Simulation summary

Y2ScPt6Pd3 (C2/m) by PET-OMat-S (machine-learned potential) → G_VRH 65.73 GPa, E_Hill 173.3 GPa, max. Γ phonon freq. (computed cell) 213.6 cm⁻¹, mixing energy relative to YPt₂Pd and ScPt₂Pd in the P4/mmm structure 8.228 meV atom⁻¹, Poisson's ratio ν_H in the Hill approximation 0.318, v_L (polycrystal) 4.206 km/s
tetragonal Ni1 P2 Y1 (I4̄m2) by SevenNet-0 (machine-learned potential) → G_VRH 41.75 GPa, E_Hill 111.5 GPa, elastic stiffness constant C11 175.8 GPa, elastic stiffness constant C12 81.19 GPa, elastic stiffness constant C13 90.62 GPa, elastic stiffness constant C33 139.6 GPa
La2WN4 (Fddd) by PET-MAD-S 1.6+D3(BJ) (machine-learned potential) → G_VRH 36.22 GPa, E_Hill 99.15 GPa, Poisson's ratio ν_H in the Hill approximation 0.368, v_L (polycrystal) 4.878 km/s, polycrystalline shear wave velocity 2.226 km/s, Debye temperature Θ_D from the average sound velocity 291.7 K
Ag3In2GaTe6 (C2) by SevenNet-0 (machine-learned potential) → G_VRH 9.98 GPa, E_Hill 27.35 GPa, max. Γ phonon freq. (computed cell) 174.9 cm⁻¹, mixing energy relative to AgGaTe₂ and AgInTe₂ in the P4̄m2 structure 0.252 meV atom⁻¹, Poisson's ratio ν_H in the Hill approximation 0.371, v_L (polycrystal) 2.933 km/s
hexagonal B2 Se1 Te1 Zr4 (P6̄m2) by MACE-MPA-0 (machine-learned potential) → G_VRH 93.22 GPa, E_Hill 229.5 GPa, elastic stiffness constant C11 247.6 GPa, elastic stiffness constant C12 70.71 GPa, elastic stiffness constant C13 95.44 GPa, elastic stiffness constant C33 264.6 GPa
SrB2C2 (I4/mcm) by DFT (PBEsol) → G_VRH 96.36 GPa, E_Hill 233.3 GPa, elastic stiffness constant C11 382.6 GPa, elastic stiffness constant C12 195.9 GPa, elastic stiffness constant C13 25.51 GPa
tetragonal N2 Si1 Sr1 (I4̄2d) by PET-MAD-S 1.6 (machine-learned potential) → G_VRH 72.55 GPa, E_Hill 185.8 GPa, elastic stiffness constant C11 312.0 GPa, elastic stiffness constant C12 64.31 GPa, elastic stiffness constant C13 106.6 GPa, elastic stiffness constant C33 149.5 GPa
MgHg2Zn2S5 (Imm2) by PET-OMAD-S (machine-learned potential) → G_VRH 20.81 GPa, E_Hill 56.36 GPa, Poisson's ratio ν_H in the Hill approximation 0.354, v_L (polycrystal) 4.142 km/s, polycrystalline shear wave velocity 1.969 km/s, Debye temperature Θ_D from the average sound velocity 234.8 K
rhombohedral Pt1 Sr2 Zn1 (R3m) by PET-OMAD-S (machine-learned potential) → G_VRH 16.56 GPa, E_Hill 42.32 GPa, elastic stiffness constant C11 69.97 GPa, elastic stiffness constant C12 33.07 GPa, elastic stiffness constant C13 11.83 GPa, elastic stiffness constant C33 46.24 GPa
cubic Ag1 Br4 Cu3 (P4̄3m) by PET-OMat-S (machine-learned potential) → G_VRH 8.83 GPa, E_Hill 24.69 GPa, max. Γ phonon freq. (computed cell) 150.6 cm⁻¹, mixing energy relative to CuBr and AgBr in the F4̄3m structure 9.873 meV atom⁻¹, Poisson's ratio ν_H in the Hill approximation 0.397, v_L (polycrystal) 3.178 km/s
HfCuP (P-6m2) by MACE-MPA-0 (machine-learned potential) → G_VRH 85.55 GPa, E_Hill 219.8 GPa, elastic stiffness constant C11 288.1 GPa, elastic stiffness constant C12 141.8 GPa, elastic stiffness constant C13 106.6 GPa, elastic stiffness constant C33 253.6 GPa
Na3Li3H4At2 (C222) by PET-MAD-S 1.6 (machine-learned potential) → G_VRH 11.62 GPa, E_Hill 29.34 GPa, max. Γ phonon freq. (computed cell) 871.1 cm⁻¹, mixing energy relative to Na₃H₂At and Li₃H₂At in the I4/mmm structure -4.943 meV atom⁻¹, Poisson's ratio ν_H in the Hill approximation 0.263, v_L (polycrystal) 3.016 km/s
triclinic Cl5 I1 Sn1 Zr1 (P1) by r2SCAN meta-GGA → G_VRH 4.89 GPa, E_Hill 12.83 GPa, mixing energy relative to SnZrCl₆ and SnZrI₆ in the R3̄ structure 1.190 meV atom⁻¹, Poisson's ratio ν_H in the Hill approximation 0.310, v_L (polycrystal) 2.292 km/s, polycrystalline shear wave velocity 1.202 km/s
tetragonal As1 Ni6 Si1 (P4/mmm) by HISS → G_VRH 95.95 GPa, E_Hill 253.3 GPa, elastic stiffness constant C11 346.3 GPa, elastic stiffness constant C12 181.0 GPa, elastic stiffness constant C13 178.7 GPa, elastic stiffness constant C33 344.8 GPa
Ir7Rh (Fm-3m) by GFN1-xTB (tight binding) → G_VRH 107.7 GPa, E_Hill 276.2 GPa, elastic stiffness constant C11 346.9 GPa, elastic stiffness constant C12 142.9 GPa, elastic stiffness constant C44 111.7 GPa, Poisson's ratio ν_H in the Hill approximation 0.282
hexagonal Ag1 Mg1 Zr1 (P6₃/mmc) by PET-MAD-S 1.6 (machine-learned potential) → G_VRH 33.90 GPa, E_Hill 88.82 GPa, elastic stiffness constant C11 130.0 GPa, elastic stiffness constant C12 54.47 GPa, elastic stiffness constant C13 45.33 GPa, elastic stiffness constant C33 151.6 GPa